First-principles data

With linear response in r²SCAN, we obtain for Heusler Ru2TiAl (Fm-3m) (spin-orbit: if heavy) an electron-phonon coupling λ of 0.50.

Calculations on YTa₂O₅N (Pna2₁) with HSEsol yield a calculated band gap of 4.3 eV.